Li3InPu3S8 in R-3m, #166 / DFT-r2SCAN / closest In–S contact distance: 2.65 angstrom / closest Li–S contact distance: 2.74 angstrom / closest Pu–S contact distance: 2.76 angstrom